hexagonal TaIrGa (P6̄2m, No. 189) was studied in PBEsol + spin-orbit coupling, where its phonon energy ħω below which 50% of the resistivity ρ(77 K) arises equals 14 meV.

Within PBEsol + spin-orbit coupling, tetragonal Hf₂Zn (I4/mmm, No. 139) is found to have a phonon energy ħω below which 50% of the resistivity ρ(77 K) arises of 11 meV.

tetragonal La₃In₄Ge (I4/mcm, No. 140) was studied in DFT-r2SCAN, where its phonon energy ħω below which 50% of the resistivity ρ(77 K) arises equals 8.5 meV.

Within DFT-r2SCAN, trigonal Hf₂N (P3̄m1, No. 164) is found to have a phonon energy ħω below which 50% of the resistivity ρ(77 K) arises of 14 meV.

Within DFT-r2SCAN, Nb4GaC3 (P63/mmc) is found to have a phonon energy ħω below which 50% of the resistivity ρ(77 K) arises of 20 meV.

Within DFT-r2SCAN, tetragonal LaCo₂B₂ (I4/mmm, No. 139) is found to have a phonon energy ħω below which 50% of the resistivity ρ(77 K) arises of 13 meV.

Within PBEsol + spin-orbit coupling, trigonal TiTaN (P3m1, No. 156) is found to have a phonon energy ħω below which 50% of the resistivity ρ(77 K) arises of 18 meV.

tetragonal TaMoN (P4/nmm, No. 129) was studied in DFT-r2SCAN (remark: Its bands change steeply within kT of the Fermi level, as in a semimetal, so the values depend strongly on where the functional puts the bands' edges), where its phonon energy ħω below which 50% of the resistivity ρ(77 K) arises equals 15 meV.

Within DFT-r2SCAN, TmZn12 (I4/mmm) is found to have a phonon energy ħω below which 50% of the resistivity ρ(77 K) arises of 10 meV.

La3Al (Pm-3m) was studied in DFT-r2SCAN, where its phonon energy ħω below which 50% of the resistivity ρ(77 K) arises equals 6.0 meV.

Within DFT-r2SCAN, rhombohedral La₃MgNi₈ (R3m, No. 160) is found to have a phonon energy ħω below which 50% of the resistivity ρ(77 K) arises of 12 meV.

cubic Ru₂VGa (Fm3̄m, No. 225) was studied in DFT-r2SCAN, where its phonon energy ħω below which 50% of the resistivity ρ(77 K) arises equals 20 meV.